Simulation summary

AgFeSi₂ in Pmn2₁, orthorhombic, at 6 GPa | GGA-PBEsol | volume 13 Å³/atom
wurtzite AlN | GGA-PBE | energy of formation -1.4 eV/atom; vs experiment: formation enthalpy -318.2 kJ/mol, or -1.649 eV/atom (hexagonal)
ordered Ga₀.₂Al₀.₈As in R3m, rhombohedral, -0.5% biaxial strain in the (11-20) plane | PET-OMat-S (machine-learned potential) | energy relative to the unstrained cell 0.493 meV/atom | mean in-plane stress, positive in tension -0.691 GPa
Zr₂NbSiO₈ in I-4, tetragonal | SevenNet-0 (machine-learned potential) | lowest optical phonon at the zone centre (negative if imaginary) 56.80 cm⁻¹